Computed values

Within r2SCAN+SOC, GaSiTe₃ in P3̄1m, trigonal is found to have an energy separation of the spin-split valence bands of 0.00 meV, a spin-splitting parameter α of the valence band of 0.00 eV Å, a spin-orbit-induced spin splitting in the conduction band of 0.00 meV and a spin-splitting parameter α of the conduction band of 0.00 eV Å.
Ba2In2O5 in C2/c was studied in r2SCAN+SOC, where its energy separation of the spin-split valence bands equals 0.00 meV, its spin-splitting parameter α of the valence band equals 0.00 eV Å, its spin-orbit-induced spin splitting in the conduction band equals 0.00 meV and its spin-splitting parameter α of the conduction band equals 0.00 eV Å.
Within r2SCAN+SOC, SrBeGe₂O₆ in C2/c, monoclinic is found to have an energy separation of the spin-split valence bands of 0.00 meV, a spin-splitting parameter α of the valence band of 0.00 eV Å, a spin-orbit-induced spin splitting in the conduction band of 0.00 meV and a spin-splitting parameter α of the conduction band of 0.00 eV Å.
Within r2SCAN+SOC, Ti(SO4)2 in R3 is found to have an energy separation of the spin-split valence bands of 7 meV and a spin-orbit-induced spin splitting in the conduction band of 0.00 meV.
Rb2KScF6 in I4/m was studied in r2SCAN+SOC, where its energy separation of the spin-split valence bands equals 0.00 meV, its spin-splitting parameter α of the valence band equals 0.00 eV Å, its spin-orbit-induced spin splitting in the conduction band equals 0.00 meV and its spin-splitting parameter α of the conduction band equals 0.00 eV Å.
Rb2KAg3As2 in R-3m was studied in r2SCAN+SOC, where its energy separation of the spin-split valence bands equals 0.00 meV, its spin-splitting parameter α of the valence band equals 0.00 eV Å, its spin-orbit-induced spin splitting in the conduction band equals 0.00 meV and its spin-splitting parameter α of the conduction band equals 0.00 eV Å.
Within r2SCAN+SOC, KNa₃Pa₄O₁₂ (potassium sodium protactinium oxide) in Im3̄, cubic is found to have an energy separation of the spin-split valence bands of 0.00 meV, a spin-splitting parameter α of the valence band of 0.00 eV Å, a spin-orbit-induced spin splitting in the conduction band of 0.00 meV and a spin-splitting parameter α of the conduction band of 0.00 eV Å.
Within r2SCAN+SOC, alpha-aluminium phosphate is found to have an energy separation of the spin-split valence bands of 0.00 meV and a spin-orbit-induced spin splitting in the conduction band of 0.00 meV.